Computed values

r²SCAN+rVV10 predicts that the reaction BuNH2 → C4H10N* + H* (by N-H scission; BuNH2 = butylamine) on clean Ru(0001) surface (1.01 nm² cell) has a Bader charge of the reacting Ru atom at the transition state of 0.23 e, a Bader charge of the reacting N atom at the transition state of -1.05 e and a Bader charge of the reacting H atom at the transition state of 0.01 e.